First-principles data

SrZnSnSe4 (#40) | hybrid DFT (HSE06) | computed minimum vertical gap between the valence and conduction bands: 2.69 eV | computed band gap including spin-orbit coupling: 2.58 eV; vs experiment: SrZnSnSe4 (orthorhombic): band gap = 2.14 eV
epsilon-In2S3 | hybrid DFT (HSE06) | computed minimum vertical gap between the valence and conduction bands: 1.72 eV; vs experiment: In2S3 (β, I41/amd): smallest direct gap = 2.03 eV (300 K, optical)